1. Ga2Al2SiCO2 [P3m1], 1 + 1 superlattice: PW91 theoretical bandgap 0.00 eV
2. TaInSeS [Pmm2, No. 25], 1/1 SL: WC theoretical bandgap 0.00 eV
3. ordered Ta0.5Nb0.5N [P-3m1, No. 164]: DFT (PBE) average volume per atom 10.8 Å³/atom
4. CoNiGe4 [R-3m, No. 166]: DFT (PBEsol) average volume per atom 14.8 Å³/atom
5. RhPt [P4/mmm, No. 123], 3/3 SL: PW91 average volume per atom 14.9 Å³/atom
6. Li2Al2P2IBr [P3m1], 1 + 1 superlattice: MACE-MPA-0 (machine-learned potential) enthalpy of formation -0.26 eV atom⁻¹
7. InTe, sheet, two layers, turned 180°, Te over Te: r²SCAN+D3(BJ) a 4.308 Å, ⟨d_NN⟩ 2.813 Å, thickness excluding van der Waals radii 15.33 Å, center-to-center interlayer distance 9.787 Å
8. ordered In0.5Ga0.5Se, two-dimensional (2D) nanosheet, bilayer, parallel stacking, Se over Se: DFT-LDA theoretical minimum direct band gap 1.288 eV
9. WSTe, two-dimensional (2D) nanosheet, two monolayers stacked with a 180° twist, sulfur above tungsten: r2SCAN meta-GGA (remark: doubtful) electron affinity (EA) 3.00 eV
10. Pb4GeCSn2 [P3m1], 1 + 1 superlattice: r2SCAN meta-GGA DOS within ~0.4 eV of E_F 0.406 states/eV per atom
11. FePtNi2 [Pmm2, No. 25]: AM05 DOS within ~0.4 eV of E_F 0.958 states/eV per atom, DOS spin polarization near E_F -52.99 %, largest atomic spin magnetic moment 2.947 μB
12. BaSrTiSnO6 [P4/mmm, No. 123], 2/2 SL: SevenNet-l3i5 (machine-learned potential) elastic constant C44 93.44 GPa
13. InS, two-dimensional (2D) nanosheet, bilayer, parallel stacking, S over S: HSE06@PBE electron affinity (EA) 4.38 eV
14. 2H delafossite CuAlO2: DFT-LDA electron effective mass 0.66 m_0
15. ScInB2O6 [R-3], 1 + 1 superlattice: MACE-MPA-0 (machine-learned potential) bulk modulus B_0 150 GPa
16. ordered Hg0.5Zn0.5S0.5Se0.5 [R3m, No. 160]: SevenNet-l3i5 (machine-learned potential) enthalpy of formation -0.44 eV atom⁻¹
17. ordered In0.25Ga0.5Al0.25As0.5P0.5 [Pm, No. 6], 1/1 SL: WC theoretical bandgap 0.37 eV
18. Ba2TaSnO6 [Fm-3m, No. 225], 1/1 SL: DFT-LDA DOS within ~0.4 eV of E_F 0.174 states/eV per atom
19. Cu3Te2 [P4mm, No. 99]: DFT (PBEsol) enthalpy of formation -0.04 eV atom⁻¹
20. ordered Zn0.5Hg0.5HfO3 [R-3, No. 148], 2/2 SL: DFT (PBEsol) average volume per atom 12.3 Å³/atom
21. ZrTiS4 [P-3m1]: DFT-LDA VRH shear modulus G 34.96 GPa, E_VRH 84.38 GPa, elastic constant C11 154.9 GPa, elastic constant C12 31.35 GPa, elastic constant C13 11.02 GPa, elastic constant C33 62.68 GPa
22. bcc Fe: r2SCAN meta-GGA DOS within ~0.4 eV of E_F 0.622 states/eV per atom, DOS spin polarization near E_F -63.75 %, largest atomic spin magnetic moment 2.820 μB [experimental value: ordered moment = 2.2 μB (for Fe, polarized neutron diffraction)]
23. CoNiSi4 [R-3m, No. 166]: DFT-LDA (remark: doubtful: it includes the strain energy of another functional's geometry) enthalpy of formation -0.57 eV atom⁻¹
24. CoCuAl2 [P4/mmm, No. 123]: DFT (PBEsol) DOS within ~0.4 eV of E_F 0.411 states/eV per atom, DOS spin polarization near E_F -0.42 %, largest atomic spin magnetic moment 0.457 μB
25. Pt3Se4Te2, two-dimensional (2D) nanosheet, bilayer, parallel stacking, Se over Se: DFT-LDA (remark: doubtful) DOS within ~0.2 eV of E_F 0.289 states/eV per atom
26. HfZrCN [P-6m2], 4 + 4 superlattice: DFT (PBE) crystallographic density D_x 9.897 g/cm3, ⟨d_NN⟩ 2.283 Å, a 3.228 Å, c-axis length 22.00 Å, avg. distance from N to its 6 NNs 2.324 Å, avg. distance from C to its 6 NNs 2.309 Å
27. SrCaH4 [P4/nmm], 2 + 2 superlattice: PBE+D3(BJ) Debye temperature from elastic wave velocities 455.4 K
28. ordered In0.25Ga0.25Al0.5As0.75Sb0.25 [P21, No. 4], 2/2 SL: HSE06@PBE theoretical bandgap 1.29 eV
29. FeNiSeTe [P3m1, No. 156], 3/3 SL: PET-OMat-S (machine-learned potential) average volume per atom 17.2 Å³/atom
30. Mg2CdAs2 [P-4m2, No. 115]: DFT (PBE) enthalpy of formation -0.36 eV atom⁻¹
31. ordered Sc0.5In0.5BN2 [P3m1, No. 156], 2/2 SL: DFT (PBE) electron effective mass 0.53 m_0
32. PdPtTe2Se2 [P3m1, No. 156], 1/1 SL: LDA (VWN) DOS within ~0.4 eV of E_F 0.385 states/eV per atom